Calculated properties

formula & space group & system & functional & remark & result \\
\hline
(100) Ba2Cu4Zn5 surface & C2/m, No. 12 & 5.1 Å thick film & optPBE-vdW & - & calculated bandgap 0.0 eV \\
(100) Y2HfP3 surface & I4/mmm, No. 139 & 11.6 Å thick film & GGA-PBEsol & - & WF 3.6 eV \\
MgPd2In & P4/mmm, No. 123 & - & r2SCAN meta-GGA & - & elastic-constant Debye temperature TD 248.1 K \\
Mg3V2O8 & Cmce, No. 64 & Te_Mg (site 2 of 2), site fraction 1/6 & HSE06 hybrid DFT & - & calculated electronic gap between occupied and empty levels 1.250 eV; total magnetic moment per cell 2 μB; maximum spin magnetic moment on a single atom 0.757 μB \\
Pt2Te & P63/mmc & - & r²SCAN+SOC & doubtful: it includes the strain energy of another functional's geometry & ΔEf -0.1 eV atom⁻¹ \\
Mg3WRh4 & I4/mmm, No. 139 & - & GGA-PBEsol & - & bulk elastic modulus 164 GPa \\
Pt4NiCu11 & Fmmm, No. 69 & Au_Cu (site 5 of 5), site fraction 1/22 & SCAN+rVV10 & - & DOS within ~0.4 eV of EF 0.636 states/eV per atom \\
Mg4Au3In & R-3m, No. 166 & Mn_Mg (next to 5 Au, 3 In and 6 Mg), x_Mn = 25% & GGA-PBEsol & - & DOS within ~0.4 eV of EF 0.377 states/eV per atom; spin polarization near EF -18.27 %; total magnetic moment per cell 3.647 μB; maximum spin magnetic moment on a single atom 3.704 μB \\
Y3MoO6 & R-3, No. 148 & - & PBEsol+DMFT & - & largest screened d-shell local moment in the paramagnetic phase 2.772 μB; maximum instantaneous local moment of a d shell 2.939 μB \\
Cs6Li9SBr14 & Cm & - & r2SCAN meta-GGA & - & maximum spin magnetic moment on a single atom 0.573 μB \\
RbMgSb & P4/nmm, No. 129 & neutral V_Mg, cell size N_atoms = 48 & EV93 & - & total magnetic moment per cell 1.971 μB; maximum spin magnetic moment on a single atom 0.132 μB \\
Np2NSb & R-3m, No. 166 & - & GGA-PBEsol & - & net magnetization 1.9 μ_B/atom \\
(010) Y2Se3 surface & C2/c, No. 15 & 6.0 Å thick film & r2SCAN meta-GGA & - & conduction band minimum below the vacuum level 3.0 eV \\
(010) NaNiO2 surface & Pmmn, No. 59 & 6.8 Å thick film & r2SCAN meta-GGA & - & surface energy 0.3 J/m² \\
SrSnO3 & Imma, No. 74 & Ti_Sn, site fraction 1/8 & HSE06 hybrid DFT & - & unit cell dimension a 5.686 Å; unit-cell parameter b 8.005 Å; unit cell dimension c 5.720 Å; ⟨d⟩ from the doped site to its 6 NNs 1.974 Å; relative change in mean atomic volume -1.338 % \\
MgCd2ZnSe4 & P-42m, No. 111 & neutral Cd_i, cell size N_atoms = 32 & r2SCAN meta-GGA & - & calculated largest Eg near the Fermi energy 1.019 eV; calculated electronic gap between occupied and empty levels 0.968 eV \\